[TASK] N-decorated O vacancy near the interface of amorphous HfO₂ on amorphous InGa₃Zn₂O₈, 0.7 Å into the a-InGa₃Zn₂O₈ from interface 1 (remark: one site in one model; a metastable level in HSE06; the glass itself may hold the carrier; includes a wider rearrangement of the stack; an unsure charge correction; the same calculation in HSE06 missed its lab check): transition level above valence band of amorphous InGa3Zn2O8 (+5/+4) = 2.12 eV
[TASK] N-decorated O vacancy near the interface of amorphous Al₂O₃ on amorphous InGa₃Zn₂O₈, 5.2 Å into the a-Al₂O₃ from interface 1 (remark: one site in one model; one charge is only metastable; includes a wider rearrangement of the stack; the same calculation in HSE06 missed its lab check): transition level above valence band of amorphous InGa3Zn2O8 (+4/+3) = -0.01 eV